Compound	Symmetry	System	Functional	Largest lasting moment of a d shell in the paramagnet [μB]	Largest instantaneous moment of a d shell [μB]	Mass enhancement of the quasiparticles
Pt8NiPd	P4/m	+0.8% (001) biaxial strain	PBEsol+DMFT	0.521	1.054	1.212